2H-aluminium phosphide by GLLB-SC -> mean electron effective mass 0.33 m_e
Pb₃ZnS₂Te₂ (P3m1, trigonal) by LDA -> mean electron effective mass 0.42 m_e
Xe (Im-3m) by LDA -> mean electron effective mass 0.33 m_e
beta-digallium triselenide, +5.4% shear strain between [100] and [010] by GLLB-SC -> mean electron effective mass 0.18 m_e
scandium niobate (I4₁/amd, tetragonal) by PBEsol -> mean electron effective mass 0.96 m_e
ε-indium(III) sulfide, +1.5% uniaxial strain along [0001] by r2SCAN -> mean electron effective mass 0.10 m_e
MgCu₂SiS₄ (I4̄2m, tetragonal) by r2SCAN -> mean electron effective mass 0.27 m_e
CTl₄Cl₆O (R3m, rhombohedral) by GLLB-SC (remark: doubtful) -> mean electron effective mass 1.21 m_e
ordered GaTe₀.₅Se₀.₅ (P3m1, trigonal) by r²SCAN+D3(BJ) -> mean electron effective mass 0.14 m_e
Ge3SiC4 (P-6m2), +2% uniaxial strain along [11-20] by r²SCAN+rVV10 -> mean electron effective mass 0.37 m_e
LiKPb₂Cl₆ (R3, rhombohedral) by LDA -> mean electron effective mass 0.90 m_e
Sr₂Zr₃O₈ (C2/m, monoclinic), at 4 GPa by r2SCAN -> mean electron effective mass 1.25 m_e
C₆H₂B₂Cl₂O₄ (P1̄, triclinic), at 1 GPa by LDA (remark: doubtful) -> mean electron effective mass 1.47 m_e
Al₇PAs₂Sb₄ (R3m, rhombohedral), at 4 GPa by mTASK -> mean electron effective mass 0.33 m_e
PbSbAsO₆ (P312, trigonal) by SCAN -> mean electron effective mass 0.37 m_e
C20H16Br2 (P-1), -1.6% biaxial strain in the (001) plane by rVV10 -> mean electron effective mass 1.43 m_e
SnS2 (Fd-3m) by r2SCAN -> mean electron effective mass 0.42 m_e
Zn₂CdSnO₄ (Imm2, orthorhombic) by LMBJ -> mean electron effective mass 0.70 m_e
BeZnTe2 (Pm) by r2SCAN -> mean electron effective mass 0.40 m_e
MgCu₂TiSe₄ (I4̄, tetragonal) by PBEsol (remark: doubtful) -> mean electron effective mass 1.17 m_e
Ta₂SnO₆ (C2/m, monoclinic) by TM -> mean electron effective mass 0.96 m_e
Cs₃SbF₆ (R3, rhombohedral) by PBEsol -> mean electron effective mass 1.39 m_e
ordered ZnS₀.₂₅Te₀.₇₅ (P3m1, trigonal) by WC -> mean electron effective mass 0.11 m_e
lead(II) pyrophosphate (C2/m, monoclinic) by PBEsol -> mean electron effective mass 0.65 m_e